Calculated properties

According to PET-MAD-S 1.6 (machine-learned potential), As1 Cd4 Na4 P3 (P$\bar{4}$3m) has a heat of formation of -0.4 eV per atom.

According to SevenNet-l3i5 (machine-learned potential), Cu1 La1 O3 (Pbcm) has a heat of formation of -2.0 eV per atom.

According to SCAN, scandium(III) selenide (Sc$_2$Se$_3$) (R$\bar{3}$c) (remark: doubtful: it includes the strain energy of another functional's geometry) has a heat of formation of -1.9 eV per atom.

At the LAK level, Ir1 S6 Sr4 (R$\bar{3}$c) shows a heat of formation of -1.8 eV per atom.

At the DFT-PBEsol level, Cd1 Ga2 O6 Sn1 (C2/c) shows a heat of formation of -1.6 eV per atom.

At the DFT-r2SCAN level, Ba2 Se5 Si1 (Cm) shows a heat of formation of -1.4 eV per atom.

According to DFT-r2SCAN, Nb2 Ru5 Ti3 (P4/mmm) has a heat of formation of -0.6 eV per atom.

At the AM05 level, antiperovskite Ca$_3$SnO (Pm$\bar{3}$m) shows a heat of formation of -1.7 eV per atom.

At the DFT-HSE06 level, Au2 Cu1 Ni3 Sn6 (P$\bar{3}$m1) (remark: doubtful: it includes the strain energy of another functional's geometry) shows a heat of formation of -0.2 eV per atom.

At the BEEF-vdW level, P3 Sb1 Sr4 Zn2 (Cm) (remark: doubtful: it includes the strain energy of another functional's geometry) shows a heat of formation of -0.9 eV per atom.

At the DFT-PBEsol level, N3 Ta1 Zn2 (Cmc2$_1$) shows a heat of formation of -0.6 eV per atom.

According to DFT-PBEsol, Ba1 Pt2 Sr1 Te2 (Imm2) has a heat of formation of -1.1 eV per atom.

At the DFT-r2SCAN level, Al2 Ni1 Ru2 (P4/m) shows a heat of formation of -0.5 eV per atom.

At the r²SCAN-L level, As5 Cs2 Mg2 P1 Zn6 (Fmm2) (remark: doubtful: it includes the strain energy of another functional's geometry) shows a heat of formation of -0.5 eV per atom.

According to GAM, As1 Bi1 La4 Sb1 Te1 (P$\bar{1}$) (remark: doubtful: it includes the strain energy of another functional's geometry) has a heat of formation of -0.9 eV per atom.

At the vdW-DF2 level, Pb4Si4Ge3C5 (Imm2) shows a heat of formation of 0.6 eV per atom.

According to PET-OMat-S (machine-learned potential), Ag1 Al3 Cu2 In1 (Amm2) has a heat of formation of 0.0 eV per atom.

According to WC, Ca5 Nb1 O6 (C2/m) (remark: doubtful: it includes the strain energy of another functional's geometry) has a heat of formation of -2.8 eV per atom.

According to DFT-PBEsol, Li1 Mn1 S4 Zr1 (Imma) has a heat of formation of -1.2 eV per atom.

At the r²SCAN+rVV10 level, Fe6 Ge4 Zr1 (R$\bar{3}$m) (remark: not the ground state) shows a heat of formation of -0.2 eV per atom.

At the DFT (LDA) level, vanadium diselenide (VSe$_2$) (P6$_3$/mmc) (remark: doubtful: it includes the strain energy of another functional's geometry) shows a heat of formation of -0.7 eV per atom.

According to DFT-r2SCAN, La2Co2Ge2N (C2/m) has a heat of formation of -0.7 eV per atom.

According to DFT (LDA), Ge2 Nb1 O6 Y1 (Amm2) (remark: doubtful: it includes the strain energy of another functional's geometry) has a heat of formation of -2.5 eV per atom.

At the DFT-r2SCAN level, Ca2Pb2Te3S (I4/mmm) shows a heat of formation of -1.2 eV per atom.

According to r²SCAN+D3(BJ), Cl1 F2 Ge1 K1 (P2$_1$/m) has a heat of formation of -2.3 eV per atom.

At the DFT (LDA) level, Hf2 Nb2 S3 Se1 Te4 (P1) (remark: doubtful: it includes the strain energy of another functional's geometry) shows a heat of formation of -1.0 eV per atom.

At the r²SCAN+D3(BJ) level, Bi2 O6 Sr1 Ti1 (R3) shows a heat of formation of -2.3 eV per atom.

According to SevenNet-l3i5 (machine-learned potential), Pt4 S3 Se1 (Pm$\bar{3}$m) has a heat of formation of 0.1 eV per atom.

At the DFT-PBEsol level, Cu4 Ge2 Hg2 S5 Te3 (Pm) shows a heat of formation of -0.2 eV per atom.

According to DFT (LDA), Ag1 Al5 Co2 Ni1 Rh1 (Amm2) (remark: doubtful: it includes the strain energy of another functional's geometry) has a heat of formation of -0.6 eV per atom.

According to DFT-PBEsol, Al2 B2 Ru3 (Cmmm) has a heat of formation of -0.5 eV per atom.

According to DFT-PBEsol, Pb4 Se3 Sn2 Te3 (C2/m) has a heat of formation of -0.4 eV per atom.